Simulation summary

We ran ωB97X-D3(BJ) on the transition structure for formation of Ru(C2H5)F4 and Al(C2H5)2F via gas-phase ligand exchange of RuF5 with Al(C2H5)3 (quartet path) (remark: spin-contaminated) and found that its imaginary-mode wavenumber (magnitude) is 104 cm⁻¹, its Σq_Hirshfeld (atoms of reactant 1) is -0.30 e and its spin density summed over the first reactant's atoms is 3.97.

We ran ωB97X-D3(BJ) on the transition state of the gas-phase oxidative addition Rh(hfac)(CO)2 + HI → RhH(hfac)I(CO)2 (singlet path; hfac: hexafluoroacetylacetonate) and found that its imaginary-mode wavenumber (magnitude) is 177 cm⁻¹ and its Σq_Hirshfeld (atoms of reactant 1) is 0.06 e.

We ran ωB97X-D3(BJ) on the transition state of the gas-phase protolysis Ru(CH2CHCH2)2(cod) + HI → Ru(CH2CHCH2)(cod)I + CH3CHCH2 (singlet path, step 1 of 2; cod: 1,5-cyclooctadiene) and found that its imaginary-mode wavenumber (magnitude) is 1170 cm⁻¹ and its Σq_Hirshfeld (atoms of reactant 1) is 0.30 e.

When the transition state of the gas-phase protolysis Co(acac)2 + HI → Co(acac)I + Hacac (quartet path; Hacac: acetylacetone (enol), acac: acetylacetonate) is calculated with ωB97X-D3(BJ), the imaginary-mode wavenumber (magnitude) is 30 cm⁻¹, the Σq_Hirshfeld (atoms of reactant 1) is 0.37 e and the spin density summed over the first reactant's atoms is 2.99.

We ran ωB97X-D3(BJ) on the transition state of the gas-phase silylation MnCp2 + SiH4 → Mn(SiH3)Cp + CpH (sextet path) and found that its imaginary-mode wavenumber (magnitude) is 1390 cm⁻¹, its internuclear distance R(Mn–H) of the additional bond between the two reactant fragments is 2.15 Å, its MBO(Mn–H) for the additional bond between reactants 1 and 2 is 0.12, its Σq_Hirshfeld (atoms of reactant 1) is 0.09 e and its spin density summed over the first reactant's atoms is 4.93.

When the transition structure for formation of Sn(C2H5)2(CH3)2 and Zn(C2H5)(CH3) via gas-phase ligand exchange of Sn(C2H5)(CH3)3 with Zn(C2H5)2 (singlet path) is calculated with ωB97X-D3(BJ), the imaginary-mode wavenumber (magnitude) is 179 cm⁻¹, the internuclear distance R(Sn–Zn) of the additional bond between the two reactant fragments is 2.64 Å, the MBO(Sn–Zn) for the additional bond between reactants 1 and 2 is 0.23 and the Σq_Hirshfeld (atoms of reactant 1) is 0.00 e.

We ran ωB97X-D3(BJ) on the transition state of the gas-phase protolysis ScCp2Cl + CH3OH → Sc(CH3O)CpCl + CpH (singlet path) and found that its imaginary-mode wavenumber (magnitude) is 1184 cm⁻¹ and its Σq_Hirshfeld (atoms of reactant 1) is 0.08 e.

We ran ωB97X-D3(BJ) on the transition state of the gas-phase protolysis PtCl2(CO)2 + (CH3)2NNH2 → Pt(CH3N(CH3)NH)Cl(CO)2 + HCl (singlet path) and found that its imaginary-mode wavenumber (magnitude) is 109 cm⁻¹ and its Σq_Hirshfeld (atoms of reactant 1) is -0.07 e.